1. NiSn₂(010) surface [#62], 8.0 Å film: HISS E_vac − EF 4.56 eV
2. magnesium metagermanate ilmenite, gold substituting for magnesium, 1 in 8: r2SCAN meta-GGA a-axis lattice constant 4.975 angstrom, cell parameter along the c axis 13.94 angstrom, average of the 6 shortest interatomic distances from the doping site 2.275 angstrom, relative change in volume per atom 2.680 %
3. La₂NiGa₆(110) surface [#225], 6.2 Å film: MACE-MPA-0 (machine-learned potential) specific surface energy 0.93 J/m²
4. FeIr₆Pt [#123], neutral iridium vacancy (next to 8 Ir and 4 Pt), 32-atom cell: DFT (PBEsol) density of states N(E) averaged over approximately EF ± 0.4 eV 1.147 states/eV per atom, spin polarization ratio near the Fermi energy 10.78 %, total spin moment ms of the cell 8.304 μ_B, maximum local spin moment 2.256 μ_B
5. Sc₄GeS₂ [#11], neutral germanium vacancy, 28-atom cell: r2SCAN meta-GGA mean radial displacement of the defect's first coordination shell (positive outward) -0.087 angstrom, maximum atomic displacement in the host lattice 0.315 angstrom
6. CuZnGaSe₃(010) surface [#8], 4.0 Å film: HSE06 hybrid DFT ⟨dNN⟩ 2.354 angstrom, film thickness (nucleus to nucleus) 2.648 angstrom, shortest interatomic distance d_min 2.331 angstrom
7. Ge₇Si₅ [#6], neutral interstitial silicon, 24-atom cell: r²SCAN+rVV10 calculated gap between the highest occupied and lowest unoccupied levels 0.000 eV
8. TaVMoC2 [R3m]: MACE-MPA-0 (machine-learned potential) bulk modulus B 324 GPa
9. Si2CGe [Fmm2], (110) surface, 9.7 Å film: DFT (PBEsol) electron affinity χ 4.48 eV
10. Cu3AsS4 [P-43m], Cd substituting for As, 1 in 4: vdW-DF-C09 density of states N(E) averaged over approximately EF ± 0.4 eV 0.458 states/eV per atom
11. BaFe₂Al₉ [#191], manganese substituting for iron, 1 in 4: optB86b-vdW+SOC density of states N(E) averaged over approximately EF ± 0.4 eV 0.584 states/eV per atom, total spin moment ms of the cell 2.134 μ_B, maximum local spin moment 1.325 μ_B, maximum absolute site-resolved orbital moment m_orb 0.023 μ_B
12. La₃Rh₇Au₂ [#12]: r²SCAN+D3(BJ) density of states N(E) averaged over approximately EF ± 0.4 eV 0.712 states/eV per atom